{"formula": "orthorhombic V₄SiC₂", "sg": "No. 63", "case": "(0 0 1) slab", "xc": "r²SCAN", "specific surface energy [J/m2]": 2.61}
{"formula": "orthorhombic Ni₂Ir", "sg": "No. 63", "case": "(1 5 1) slab", "xc": "r²SCAN+rVV10", "specific surface energy [J/m2]": 2.88}
{"formula": "Mg2GeSe4", "sg": "Pnma", "case": "(100) surface", "xc": "r²SCAN", "specific surface energy [J/m2]": 0.33}
{"formula": "orthorhombic Y₂Zr₃Ge₄", "sg": "No. 62", "case": "(1 0 0) slab", "xc": "r²SCAN+rVV10", "specific surface energy [J/m2]": 1.72}
{"formula": "Bi2CuO4", "sg": "P4/ncc", "case": "(001) surface", "xc": "r²SCAN+U", "specific surface energy [J/m2]": 0.46}
{"formula": "rhombohedral Ag₄SnP₁₀", "sg": "No. 160", "case": "(10-11) slab", "xc": "r²SCAN", "specific surface energy [J/m2]": 0.58}
{"formula": "orthorhombic Ti₃MnB₄", "sg": "No. 47", "case": "(0 0 1) slab", "xc": "r²SCAN", "specific surface energy [J/m2]": 2.13}
{"formula": "tetragonal Al₄SnBi₂Te", "sg": "No. 121", "case": "(1 0 1) slab", "xc": "r²SCAN+rVV10", "specific surface energy [J/m2]": 0.69}